DFT results

A sheet of tetragonal Hf3Se2 [I4/mmm] (1 layer) was studied in rVV10 (remark: doubtful), where its WF equals 4.08 eV.
The (100) surface of Fe3Ni2 [Pmna] (4.0 Å film) was studied in hybrid DFT (HSE06) (remark: doubtful: the cells may be in different spin or electronic states, so their differences needn't come from the stated change), where its WF equals 4.30 eV.